GaInNi (space group F-43m) by DFT (r2SCAN) => first-neighbor distance r(Ni–Ga) 2.56 angstrom, first-neighbor distance r(Ni–In) 2.56 angstrom
Mn5NbTi4 (space group P4/mmm) by DFT (r2SCAN) => first-neighbor distance r(Ti–Mn) 2.58 angstrom, first-neighbor distance r(Nb–Mn) 2.63 angstrom
InPtRuZr (space group F-43m) by DFT (r2SCAN) => first-neighbor distance r(Ru–In) 2.83 angstrom, first-neighbor distance r(Zr–Pt) 2.83 angstrom, first-neighbor distance r(Zr–Ru) 2.83 angstrom
Zn15Pt2Sr2 (space group R-3m) by DFT (r2SCAN) => shortest Zn–Zn distance 2.55 angstrom, first-neighbor distance r(Pt–Zn) 2.72 angstrom, first-neighbor distance r(Sr–Pt) 3.07 angstrom
Al8Mn4La (space group I4/mmm) by DFT (r2SCAN) => shortest Mn–Mn distance 2.57 angstrom, first-neighbor distance r(Mn–Al) 2.61 angstrom, first-neighbor distance r(La–Al) 3.13 angstrom
K2ZrGe2O6 (space group C2/m) by DFT (r2SCAN) => first-neighbor distance r(Ge–O) 1.76 angstrom, first-neighbor distance r(Zr–O) 2.08 angstrom, first-neighbor distance r(K–O) 2.78 angstrom
AuHgRbS2 (space group P2/c) by r²SCAN+rVV10 => first-neighbor distance r(Au–S) 2.31 angstrom, first-neighbor distance r(Hg–S) 2.62 angstrom, first-neighbor distance r(Rb–S) 3.35 angstrom
InNaI2 (space group R3m) by r²SCAN+rVV10 => first-neighbor distance r(Na–I) 3.19 angstrom, first-neighbor distance r(In–I) 3.47 angstrom
Hf2GeP (space group P63/mmc) by DFT (r2SCAN) => first-neighbor distance r(Hf–P) 2.61 angstrom, first-neighbor distance r(Hf–Ge) 2.74 angstrom
CdH2Cl2 (space group C2/m) by r²SCAN+rVV10 => shortest H–H distance 0.74 angstrom, first-neighbor distance r(Cd–Cl) 2.64 angstrom
YEr2K3Se6 (space group C2/m) by r²SCAN+rVV10 => first-neighbor distance r(Er–Se) 2.85 angstrom, first-neighbor distance r(Y–Se) 2.87 angstrom, first-neighbor distance r(K–Se) 3.25 angstrom
NaInBr2 (space group Fd-3m) by r²SCAN+rVV10 => first-neighbor distance r(Na–Br) 2.99 angstrom, first-neighbor distance r(In–Br) 3.27 angstrom
NpSrLi2Br8 (space group P-1) by r²SCAN+U => first-neighbor distance r(Li–Br) 2.50 angstrom, first-neighbor distance r(Np–Br) 2.74 angstrom, first-neighbor distance r(Sr–Br) 3.00 angstrom
ZnRu3Hf4 (space group Pmmm) by DFT (r2SCAN) => first-neighbor distance r(Hf–Ru) 2.78 angstrom, first-neighbor distance r(Hf–Zn) 2.81 angstrom
Mn2Y3C6 (space group P63/m) by DFT (r2SCAN) => shortest C–C distance 1.36 angstrom, first-neighbor distance r(Mn–C) 1.82 angstrom, first-neighbor distance r(Y–C) 2.46 angstrom
Ca2PdZn5 (space group Cmcm) by DFT (r2SCAN) => shortest Zn–Zn distance 2.49 angstrom, first-neighbor distance r(Pd–Zn) 2.54 angstrom, first-neighbor distance r(Ca–Zn) 3.06 angstrom